crystal  space group  case  method  remark  result
AlN  -  C interstitial defect (C_i), charge +3, spin 1/2, about C3v symmetry, nucleus: Al with 4 N at 1.86 to 2.01 Å, 2.45 Å from the atom with the most spin, mean of 3 alike  HSE06  this charge is never the stable one; a lower, rearranged state exists  quadrupole coupling constant CQ(²⁷Al) 14.0 MHz; asymmetry parameter of the electric-field-gradient (EFG) tensor 0.04; Voronoi spin population of the atom 0.019 electrons; spin-up minus spin-down s occupation in the atom's PAW sphere 0.002 electrons; d-orbital spin population in the atom's PAW sphere 0.006 electrons
alpha-Al2O3  R-3c  vacancy–Ge complex (VAl–GeAl), charge +1, spin 3/2, about C3 symmetry, nucleus: Al with 6 O at 1.82 to 2.00 Å, 1.93 Å from the atom with the most spin, mean of 3 alike  r2SCAN on HSE06 geometries  a state with opposed spins is lower; the ground state is unsure  quadrupole coupling constant CQ(²⁷Al) 3.38 MHz; Voronoi spin population of the atom -0.006 electrons